First-principles data

| crystal | symmetry | method | result | experiment |
|---|---|---|---|---|
| Ti5ZnSb3 | P63/mcm | DFT-PBEsol | calculated density 7.17 g/cm³; DOS at the Fermi level 0.53 per eV per atom | - |
| LiInGe2P4 | I-4 | r2SCAN+rVV10 | calculated density 3.82 g/cm³; ΔE vs. competing phases 2 meV atom⁻¹; cohesive energy per atom 3.59 eV per atom | - |
| LiBi<sub>2</sub>OsO<sub>6</sub> | P2<sub>1</sub>/c | DFT (r2SCAN) | calculated density 9.51 g/cm³; ΔE vs. competing phases 15 meV atom⁻¹; cohesive energy per atom 4.52 eV per atom | - |
| K<sub>2</sub>SnBr<sub>6</sub> | Pnnm | r2SCAN+rVV10 | calculated density 3.44 g/cm³; ΔE vs. competing phases 86 meV atom⁻¹; cohesive energy per atom 2.85 eV per atom | K2SnBr6 (phase not stated): density = 3.783 g/cm³ |